Computed values

We ran DFT-HSE06 on the neutral Mg self-interstitial in cubic NiMg6O8 (space group Fm-3m) (30-atom simulation cell) (remark: doubtful) and found that its theoretical widest gap near the Fermi level is 2.041 eV.

When Ni5Al (space group P-62m) is calculated with DFT-PBEsol, the density of states within about 0.2 eV of the Fermi level is 1.395 states/eV per atom, the spin polarisation near the Fermi level is -37.00 %, the shear modulus (Hill average) is 82.96 GPa, the Young's modulus (Hill average) is 220.1 GPa, the elastic constant C11 is 331.3 GPa and the elastic constant C12 is 174.1 GPa.

When the (110) surface of MnGaB (space group Cmmm) (11.1 Å film) is calculated with DFT-HSE06 (remark: doubtful: it includes the strain energy of another functional's geometry), the surface energy is 0.12 J/m².

We ran MS0 on a S-for-Se substitution (site 3 of 3) in monoclinic GaIn6Te4Se3 (space group Cm) (substitution level 1/9) and found that its density of states within about 0.4 eV of the Fermi level is 0.391 states/eV per atom.

We ran GAM on the (110) face of tetragonal In2YBa (space group P4/mmm) (5.5 Å thick film) and found that its density of states within about 0.2 eV of the Fermi level is 1.011 states/eV per atom.

When the neutral Ta vacancy (8-fold site) in tetragonal IrTa8 (space group I4/mmm) (27-atom simulation cell) is calculated with DFT-r2SCAN, the density of states within about 0.4 eV of the Fermi level is 0.874 states/eV per atom.

When a freestanding sheet of monoclinic MoWS2Se2 (space group C2/m) (layer number N = 1) is calculated with DFT-r2SCAN (remark: doubtful), the ionization potential is 5.37 eV.

We ran PET-OMAD-S (machine-learned potential) on the (010) surface of Sr2AlGeP (space group P21/m) (4.2 Å film) and found that its surface energy is 0.55 J/m².